Calculated properties

PdNiSn4 (space group P4/mmm)
functional: HISS+SOC
DOS near E_F (about ±0.2 eV): 0.242 states/eV per atom

luzonite-type InGa3P4 (space group P-43m)
functional: SCAN
theoretical electronic band gap: 1.6 eV

NbP4 (space group C2/c, no. 15)
functional: hybrid DFT (HSE06)
DOS near E_F (about ±0.2 eV): 0.303 states/eV per atom

InTlCaBr2Cl2 (space group Cm, no. 8)
functional: evGW0@r2SCAN
theoretical electronic band gap: 4.7 eV

V2Si (space group I4/mcm), on the lattice of Mo2Si
functional: SevenNet-l3i5 (machine-learned potential)
lowest zone-center optical phonon frequency (negative if imaginary): 70.67 cm^-1

Li3AsO4 (space group I-42m, no. 121)
functional: DSH
theoretical direct band gap: 9.152 eV

Al4NP3 (space group Amm2, no. 38), (001) plane strained biaxially by +1.5%
functional: DFT-PBEsol
mean atomic volume: 18 Å³ per atom

LuHfN (space group P-6m2), on the lattice of ScHfN
functional: DFT-PBEsol
remark: without LO-TO splitting
highest-frequency Γ mode without LO–TO splitting: 597 cm^-1

alpha-WCl6, at p = 2 GPa
functional: TASK
theoretical direct band gap: 2.233 eV

Zr2Zn3Cs2S8 (space group P-1, no. 2)
functional: MACE-MPA-0+D3(BJ) (machine-learned potential)
remark: without LO-TO splitting
highest-frequency Γ mode without LO–TO splitting: 367 cm^-1

Zn2Hg2S3Te (space group P3m1, no. 156)
functional: DFT (r2SCAN)
remark: without LO-TO splitting
highest-frequency Γ mode without LO–TO splitting: 319 cm^-1

AlSiCN (space group P3m1)
functional: PET-MAD-S 1.6 (machine-learned potential)
average lattice thermal conductivity at 300 K: 267.1 W/(m·K)
300 K lattice thermal conductivity (LTC) transverse to the c axis: 292.3 W/(m·K)
lattice contribution to the c-axis thermal conductivity at 300 K: 216.8 W/(m·K)
orientation-averaged phonon thermal conductivity at 300 K for isotopically pure material: 274.6 W/(m·K)

AuLuSTe (space group R-3m, no. 166)
functional: HSE06+D3(BJ)
theoretical electronic band gap: 0.6 eV

Bi3AlIn2 (space group Cm, no. 8)
functional: DFT-PBEsol
d_avg (Bi site to first-shell neighbours): 3.249 Å

MgRbH2F (space group P4/mmm, no. 123)
functional: DFT (r2SCAN)
theoretical direct band gap: 4.514 eV

TiFe4Si3 (space group P4/mmm, no. 123)
functional: DFT-PBEsol
bulk elastic modulus: 258 GPa

PdPtCo2Si2 (space group P4mm, no. 99), uniaxial [110] strain of +2.25%
functional: DFT (r2SCAN)
average transverse strain: -0.604 %

GaBNP (space group Pmc21)
functional: hybrid DFT (HSE06)
theoretical direct band gap: 1.514 eV

Zn3Ca2Sr (space group P4/mmm, no. 123)
functional: DFT (r2SCAN)
formation energy per atom: -0.2 eV/atom

Sc2MgN (space group R-3m, no. 166)
functional: DFT (r2SCAN)
lowest zone-center optical phonon frequency (negative if imaginary): 113.8 cm^-1
ρ_ph(300 K) in the ab plane: 27.81 micro-ohm cm
phonon-limited electrical resistivity ρ_c at 300 K: 77.24 micro-ohm cm
electron-phonon coupling strength λ: 0.328
electron mean free path at 300 K: 5.888 nm

Ga2In2NAs3 (space group Cm, no. 8)
functional: DFT-PBEsol
aggregate compressional wave velocity V_P: 4.545 km/s
transverse elastic wave velocity in the polycrystal: 2.459 km/s
Debye temperature derived from elastic moduli: 292.8 K

RhCaO6I (space group P312, no. 149)
functional: DFT (r2SCAN)
remark: doubtful
m_h* (harmonic average over directions): 2.906 m_0

Cu3BaO4 (space group Cmmm, no. 65), +3% (010) biaxial strain, out-of-plane dimension fixed
functional: BEEF-vdW
DOS near E_F (about ±0.2 eV): 0.290 states/eV per atom
DOS spin polarization near E_F: 9.35 %
largest local spin magnetic moment μ_spin: 0.324 μ_B
strain energy per atom: 13.58 meV per atom
mean in-plane normal stress in the tension-positive convention: 4.566 GPa

TlSbF6 (space group R-3, no. 148)
functional: hybrid DFT (HSE06)
electron band mass: 0.81 m_0

AuPdSc2 (space group Fm-3m, no. 225)
functional: PBEsol+SOC
DOS near E_F (about ±0.2 eV): 0.752 states/eV per atom

MoCs2OF5 (space group I4mm, no. 107), -3.6% (001) biaxial strain, out-of-plane dimension fixed
functional: DFT (r2SCAN)
lowest zone-center optical phonon frequency (negative if imaginary): 67.96 cm^-1

Al2AuAgO4 (space group P-6m2, no. 187)
functional: DFT (LDA)
remark: doubtful: it includes the strain energy of another functional's geometry
formation energy per atom: -2.2 eV/atom

alpha-rhombohedral B, (0001) plane strained biaxially by -1.2%
functional: DFT (r2SCAN)
ε_zz (z normal to the (0001) plane): 0.155 %

AuGeP2 (space group I-42d, no. 122)
functional: hybrid DFT (HSE06)
mean atomic volume: 21 Å³ per atom

SnMgZr4 (space group I422, no. 97)
functional: DFT (r2SCAN)
resistivity ρ at 300 K: 85 micro-ohm cm

Mg3Rh3In (space group R-3m)
functional: DFT-PBEsol
lowest zone-center optical phonon frequency (negative if imaginary): 75.66 cm^-1
ρ_ph(300 K) in the ab plane: 9.326 micro-ohm cm
phonon-limited electrical resistivity ρ_c at 300 K: 10.91 micro-ohm cm
electron-phonon coupling strength λ: 0.150
electron mean free path at 300 K: 19.75 nm

CuGaC4N4 (space group P-43m)
functional: DFT (r2SCAN)
lowest zone-center optical phonon frequency (negative if imaginary): 62.99 cm^-1
direction-averaged optical dielectric constant: 2.784
static refractive index n(0) averaged over directions: 1.669
optical birefringence (extraordinary minus ordinary): 0.000